First-principles data

- OH-terminated α-cristobalite SiO2(101), 4.9 single SiOH/nm², reaction O-Hf(C5H5)(NMe2)2* + O3 → O-Hf(C5H5)(NMe2)(NMeCH2-OOOH)* (oxidant's insertion; following O-H* + HfCp(NMe2)3 → O-Hf(C5H5)(NMe2)2* + HNMe2; the grafted Hf is bonded to one O of the surface), 1.63 nm² surface cell: HSE06-D3(BJ)//r²SCAN+rVV10 (remark: not checked against measurements; a barrierless path may exist; a higher saddle may lie on the way; a lower path may exist; its electronic state is in doubt; one determinant describes ozone poorly) transition-state energy (relative to the separated reactants) -0.30 eV, reverse barrier 2.41 eV
- a shorted capacitor of wurtzite Al0.67Sc0.33N (0001) on Ti-ended TiN(111) and under Ru(0001), 8 cation planes thick, ordered alloy with zigzag chains of the rarer cation, rock-salt TiN and hcp Ru strained to fit the film, abrupt single-domain model, polarized away from the top interface, planes counted from the interface that the polarization points away from: r²SCAN+rVV10 (remark: not checked against measurements; the bottom electrode is strained by up to 5.6%) density of states at the Fermi level in cation plane 1 0.023 per eV per cation, density of states at the Fermi level in cation plane 2 0.0022 per eV per cation, density of states at the Fermi level in cation plane 3 0.00033 per eV per cation, density of states at the Fermi level in cation plane 4 7.4e-05 per eV per cation, density of states at the Fermi level in cation plane 5 0.00025 per eV per cation, density of states at the Fermi level in cation plane 6 0.0010 per eV per cation
- β-Si3N4(10-10) with 4.5 NH2 and 4.5 NH per nm², reaction N-H* + HfCl4 → N-HfCl3* + HCl (first ligand exchange), 1.32 nm² cell: r²SCAN+rVV10 zero-point correction to the activation barrier (from the adsorbed state) -0.02 eV, zero-point correction to the transition-state energy (relative to the separated reactants) 0.01 eV, zero-point correction to the adsorption energy before reaction 0.03 eV, zero-point correction to the reaction energy (from the separated reactants to the separated products) -0.16 eV
- a-SiCN:H with 39 at.% H (modeled as Si36N22C28H54), one Kr atom, in the ring of 13 Si, 10 C and 3 N atoms forming one cell's bottleneck, centered 1.66 Å from the closest atom of the undeformed glass, with a closest contact of 2.51 Å between Kr and H: r²SCAN+rVV10 (remark: the glass is a bond-switching model) length of the hop over the barrier 5.7 Å, largest net move of an atom of the glass in the hop over the barrier 0.2 Å, barrier of that single hop from its shallower side (at coarser settings) 1.03 eV, barrier of that single hop from its deeper side (at coarser settings) 1.19 eV
- H/Si(110) (H-capped everywhere but the reacting site), band of the bend of SiH bonded to Ge and two Si (2 modes per cell) at the reacting site after the step Cl* + H* → HCl(g) (at two bonded surface atoms (Ge-Cl and Ge-H)), cell area 1.3 nm²: PBEsol (remark: not checked against measurements; the product may have lower forms; rough, from few k-points) infrared intensity (per cell, summed over both in-plane directions) 450 km/mol
- 4H-SiC (space group P63mc), P on Si's site next to interstitial C, 4H polytype, charge -1, C1 but nearly Cs symmetry, local vibrational mode: the 3rd highest of 3, in a phonon gap: PBEsol at r²SCAN's lattice (remark: its lab check passed, but had no case like this) harmonic wavenumber 648 cm-1
- AlN(10-10), with one NH2 on each top Al and one H on each top N, band of the scissor of NH2 bonded to Al (6 modes per cell) at the reacting site before the step N-H* + MoO2Cl2 → N-MoO2Cl* + HCl, 0.9 nm² cell: r²SCAN+rVV10 (remark: not checked against measurements) infrared intensity (per cell, field normal to the surface) 110 km/mol
- [VO2(O2)(OH)]²⁻ in aqueous solution, roughly trigonal bipyramidal, singlet, ligand bound by 2 O; ligand, in any protonation state: peroxide: ωB97M-V/SMD//B3LYP-D4 with no outer waters lowest Wiberg bond order from V to the ligand's O 0.56, highest Wiberg bond order from V to the ligand's O 0.64, lowest Wiberg bond order from V to oxo 1.57, highest Wiberg bond order from V to oxo 1.58, Wiberg bond order from V to hydroxide 0.61
- amorphous 2:1:2 indium-gallium-zinc oxide, Zn atom (bonded to 4 O; 3.03 Å from the defect) at an O vacancy holding two H (charge 0; as two H on metals; the missing O was bonded to 1 In, 1 Ga and 2 Zn; nearest metals Zn at 2.0 Å, Zn at 2.0 Å, Ga at 2.5 Å, In at 2.8 Å and Zn at 3.1 Å): LAK on r²SCAN geometries (remark: such values missed their lab check; a learned potential made the glass; includes a lasting rearrangement of the glass) quadrupole coupling C_Q of ⁶⁷Zn -20.0 MHz
- gas-phase EI fragmentation WOCl4(C2H4) + e⁻ → [WOCl3(C2H4)]⁺ + Cl + 2e⁻: PBE0-D3(BJ)//ωB97X-D3(BJ) (remark: not checked against measurements) thermochemical threshold energy at 0 K 10.57 eV
- oxygen vacancy (V_O) in the vicinity of the β-Ga2O3(-201)/amorphous Al2O3 interface, at a depth of 1.9 Å in amorphous Al2O3 from interface 2, 3-fold coordinated by Al: HSE06 (remark: one site in one model; one charge is only metastable; a lower structure may be missing; this method missed its lab check; includes rebonding) mass-weighted displacement ΔQ between the charge states (+2/0) 12.1 amu^½ Å
- a Ge dangling bond (backed by two Ge and one O) near the interface of SiO2 on Ge(001), 0.6 Å into the Ge from interface 1, total charge 0, reaction: Ge• + H2 → Ge-H + H: HISS + transition-state theory with a kT/h prefactor (remark: one path at one site in one model; the released atom ends up bonded, not free; not checked against measurements) log10 of the zero-point-corrected forward rate per second (at 125 °C) 1.3, log10 of the zero-point-corrected forward rate per second (at 400 °C) 6.3
- hexagonal CuZr5Sb3 (space group P6_3/mcm), geometry optimized at the r²SCAN level: PBEsol + Boltzmann transport with a constant mean free path (remark: not checked against measurements) transverse orbital magnetoresistance Δρ/ρ (averaged over three axes, with field times mean free path at 100 T nm) 3.2 %, transverse orbital magnetoresistance Δρ/ρ (averaged over three axes, with field times mean free path at 1000 T nm) 61 %, longitudinal orbital magnetoresistance Δρ/ρ (averaged over three axes, with field times mean free path at 100 T nm) 1.7 %, longitudinal orbital magnetoresistance Δρ/ρ (averaged over three axes, with field times mean free path at 1000 T nm) 24 %
- surface reaction CH3C(CH2)(O)C(CH)CH2_ads → CH3C(CH)(O)C(CH)CH2_ads + H_ads on single-crystal Ru(10-11): optB88-vdW//rev-vdW-DF2 (remark: not checked against measurements) reaction energy (each species adsorbed separately) 0.11 eV
- monoclinic ZnGaInO4 (space group P2/m), P atom occupying an O lattice site (PO), Ga and Zn ordered in rows, charge +2, spin 1/2, on the O site with 2 Ga and 2 Zn at a mean 2.03 Å, about C1 symmetry, nucleus: O with 1 Ga at 1.96 Å and 3 In at 2.18 to 2.33 Å, 2.77 Å from the atom with the most spin: r²SCAN on HSE06 geometries (remark: this charge is never the stable one) quadrupole coupling eQVzz/h of ¹⁷O -1.59 MHz, net spin on the atom (in its Voronoi cell) 0.041 electrons
- H interstitial in amorphous In-Ga-Zn-O (In:Ga:Zn = 1:1:4), site mean: r2SCAN (remark: a learned potential made the glass; not checked against measurements; the RPA puts such levels lower in energy; some of its traps are shallow in r2SCAN, and may ionise in a larger cell) transition level below conduction band (+1/-1) -0.81 eV, transition level below conduction band (+1/-1, after any downhill hop at each charge) -0.82 eV
- monoclinic HfO2, As atom occupying an O lattice site (AsO), charge 0, spin 1/2, on the O site with 3 Hf at a mean 2.08 Å, about C1 symmetry, nucleus: O with 3 Hf at 2.06 to 2.14 Å, 3.14 Å from the atom with the most spin: HSE06 (remark: this charge is never the stable one) principal ¹⁷O hyperfine value (smallest in size) -6.81 MHz, principal ¹⁷O hyperfine value (middle in size) -7.01 MHz, principal ¹⁷O hyperfine value (largest in size) -16.9 MHz, core-polarization part of the isotropic ¹⁷O hyperfine coupling 2.53 MHz
- layered hexagonal (held flat) GaN with As on 8.33% of the anion sites, Ga48N44As4 cell at its equilibrium lattice parameters: PBEsol (remark: not checked against measurements) energy relative to the wurtzite phase 508.1 meV per formula unit
- intralayer interstitial Si in free-standing monolayer MoSe2 (2H phase): dielectric-dependent range-separated hybrid r²SCAN (remark: a charge is only barely stable) most stable charge with Fermi level in mid gap 0.00 e, highest stable charge 1 e, lowest stable charge -1 e
- Ru in place of one Si atom 4.5 Å below the Si-terminated hexagonal MoSi2(10-11) surface: r²SCAN+rVV10 on rescaled rev-vdW-DF2 geometries (remark: the same calculation in rev-vdW-DF2 missed its lab check on pure metals) substitution energy (Ru taken from solid Ru, Si returned to solid Si) 2.29 eV
- the gas-phase dissociative ionization e⁻ + GaMe(OH)2 → Ga(OH)2 + CH3⁺ + 2 e⁻: CCSD(T)//ωB97X-D3(BJ) (remark: not checked against measurements) thermochemical threshold energy at 0 K 13.10 eV
- a shorted capacitor of wurtzite AlN (0001) between NbN(110) electrodes, 8 cation planes thick, rock-salt NbN strained to fit the film, abrupt single-domain model: HSE06 band edges on the r²SCAN+rVV10 line-up (remark: this method missed its lab check) electron barrier (interface that the polarization points away from) 3.13 eV, electron barrier (interface that the polarization points toward) 2.39 eV, hole barrier (interface that the polarization points away from) 2.52 eV, hole barrier (interface that the polarization points toward) 3.26 eV
- polar orthorhombic (Pca21) Hf0.5Zr0.5O2 with Sc on 6.25% of the cation sites and compensating vacancies on 1.56% of the O sites, (111) film at +2% biaxial strain, one quasi-random Hf15Zr15Sc2O63 cell, uniform polarization reversal with oxygen crossing the cation planes, through Pbcm: r2SCAN (remark: the same calculation in r2SCAN+rVV10 missed its lab check; real films switch at far lower fields) intrinsic coercive field from the path's steepest slope (forward) 17.8 MV/cm, intrinsic coercive field from the path's steepest slope (backward) 17.8 MV/cm
- Mo(111) slab with a single P-for-Mo substitution at 5.2 Å depth: rev-vdW-DF2 (remark: this method missed its lab check on pure metals) substitution energy (P taken from gaseous PH3 minus 3/2 H2, Mo returned to solid Mo) -0.02 eV